r2SCAN run on Ta7Mo(041) slab (Cmmm, orthorhombic) finished: adsorption energy of whole H2O in r2SCAN = -0.78 eV
r2SCAN run on WCoB(112) slab (Pnma, orthorhombic) finished: adsorption energy of whole H2O in r2SCAN = -0.99 eV